crystal; space group; case; method; result; lab value
Cu₂CdSn₃S₈; R3̄m, no. 166; -; r2SCAN meta-GGA; "density 4.61 g/cm³; energy above competing phases -6 meV/atom; cohesive energy 3.52 eV/atom"; -
Tl3TaTe4; I-43m; -; r2SCAN+rVV10; "density 7.58 g/cm³; energy above competing phases 7 meV/atom; cohesive energy 3.50 eV/atom"; -
ScNi₂Ga; Fm3̄m, no. 225; -; r2SCAN meta-GGA; "density 7.19 g/cm³; energy above competing phases 28 meV/atom; cohesive energy 4.59 eV/atom; states at Fermi level 0.58 per eV per atom"; -
Sc₂SbS; Pnma, no. 62; -; r2SCAN+rVV10; "density 4.63 g/cm³; energy above competing phases -5 meV/atom; cohesive energy 5.23 eV/atom; states at Fermi level 0.35 per eV per atom"; -
CdIr₂O₆; P3̄1m, no. 162; -; r2SCAN meta-GGA; "density 8.90 g/cm³; energy above competing phases 63 meV/atom; cohesive energy 4.49 eV/atom"; -
Mo₂IrB₂; Pnnm, no. 58; -; revTPSS; "density 12.17 g/cm³; states at Fermi level 0.49 per eV per atom"; -
Sr3Al2O6; R3c; -; r2SCAN meta-GGA; "density 4.07 g/cm³; energy above competing phases 17 meV/atom; cohesive energy 5.89 eV/atom"; -
NdPa₂O₆; Immm, no. 71; -; HSE06 hybrid DFT; "density 9.53 g/cm³; energy above competing phases 16 meV/atom"; -
Sr₂Ni; Pnma, no. 62; -; r2SCAN meta-GGA; "density 3.47 g/cm³; energy above competing phases 27 meV/atom; cohesive energy 2.75 eV/atom; states at Fermi level 0.62 per eV per atom"; -
TiCuIn; P6₃/mmc, no. 194; -; r2SCAN meta-GGA; "density 7.51 g/cm³; energy above competing phases 58 meV/atom; cohesive energy 3.81 eV/atom; states at Fermi level 0.71 per eV per atom"; -
Ag₁₆Hg₈CoSi₇O₃₂; P1, no. 1; -; r2SCAN meta-GGA; "density 7.43 g/cm³; energy above competing phases 82 meV/atom; cohesive energy 3.92 eV/atom; states at Fermi level 0.00 per eV per atom"; -
Ca₂Pd₂Bi; Immm, no. 71; -; r2SCAN+rVV10; "density 7.21 g/cm³; cohesive energy 3.96 eV/atom; states at Fermi level 0.35 per eV per atom"; -
Th₄Ge₃Se; I4/mmm, no. 139; -; r2SCAN+rVV10; "density 9.22 g/cm³; energy above competing phases -2 meV/atom; cohesive energy 6.22 eV/atom; states at Fermi level 0.41 per eV per atom"; -
W₁₅CoB₁₆; C2, no. 5; -; r2SCAN meta-GGA; "density 15.17 g/cm³; energy above competing phases 46 meV/atom; cohesive energy 7.32 eV/atom; states at Fermi level 0.36 per eV per atom"; -
ThNiSi; I4₁md, no. 109; -; r2SCAN meta-GGA; "density 9.09 g/cm³; energy above competing phases -36 meV/atom; cohesive energy 5.92 eV/atom; states at Fermi level 0.77 per eV per atom"; -
ε-Ag₂V₄O₁₁; -; -; r2SCAN meta-GGA; "density 4.86 g/cm³; energy above competing phases 4 meV/atom; cohesive energy 5.39 eV/atom"; -
Ti4ZnN2; R-3m; -; r2SCAN meta-GGA; "density 5.34 g/cm³; energy above competing phases 36 meV/atom; cohesive energy 5.52 eV/atom; states at Fermi level 0.69 per eV per atom"; -
Li₁₆Tl₁₅AgZn₁₆S₃₂; P1, no. 1; -; r2SCANh; density 5.31 g/cm³; -
Zn₈Ge₈Sb₁₅S; C2, no. 5; -; HSEsol; "density 5.61 g/cm³; energy above competing phases 81 meV/atom"; -
TaZn3; Pm-3m; -; r2SCAN meta-GGA; "density 10.66 g/cm³; cohesive energy 3.20 eV/atom; states at Fermi level 0.288 per eV per atom"; -
Pd4CuIn; C2/m; -; r2SCAN meta-GGA; "density 11.03 g/cm³; energy above competing phases 70 meV/atom; cohesive energy 4.09 eV/atom; states at Fermi level 0.33 per eV per atom"; -
Ca2MgAsN; P21/m; -; r2SCAN meta-GGA; "density 3.19 g/cm³; energy above competing phases 104 meV/atom; cohesive energy 3.80 eV/atom"; -
Ti3N2; P-3m1; -; r2SCAN meta-GGA; "density 5.06 g/cm³; energy above competing phases 86 meV/atom; cohesive energy 6.32 eV/atom; states at Fermi level 0.67 per eV per atom"; -
Pd₄Ge; P1̄, no. 2; -; r2SCAN meta-GGA; "density 11.06 g/cm³; energy above competing phases 25 meV/atom; cohesive energy 4.39 eV/atom; states at Fermi level 0.48 per eV per atom"; -
ZrBr; Fm3̄m, no. 225; spin-restricted; r2SCAN meta-GGA; "density 6.65 g/cm³; cohesive energy 3.46 eV/atom; states at Fermi level 1.03 per eV per atom"; -
A15 Cr; -; -; OFR2; "density 7.60 g/cm³; states at Fermi level 0.48 per eV per atom"; density = 7.152 g/cm³ (Cr3Si type)
Na₂Mn₂C₁₂O₁₂·2H₂O; P2₁/c, no. 14; -; r2SCAN meta-GGA; "density 2.33 g/cm³; energy above competing phases 143 meV/atom; cohesive energy 5.47 eV/atom"; -
half-Heusler YAuSn; -; -; r2SCAN meta-GGA; "density 8.95 g/cm³; energy above competing phases -176 meV/atom; cohesive energy 4.56 eV/atom"; -
Fr3Sb2Cl9; Pnma; -; r2SCAN+rVV10; "density 4.48 g/cm³; energy above competing phases -34 meV/atom"; -
Zn₂InSbO₆; R3, no. 146; -; r2SCAN+rVV10; "density 6.85 g/cm³; energy above competing phases 4 meV/atom; cohesive energy 4.33 eV/atom"; -
CaAg₂Ga; Pnma, no. 62; -; r2SCAN meta-GGA; "density 6.52 g/cm³; energy above competing phases 20 meV/atom; cohesive energy 2.99 eV/atom; states at Fermi level 0.31 per eV per atom"; -
In16PbAs15; I-43m; no spin; r2SCAN+rVV10; "density 5.74 g/cm³; cohesive energy 3.15 eV/atom; states at Fermi level 0.208 per eV per atom"; -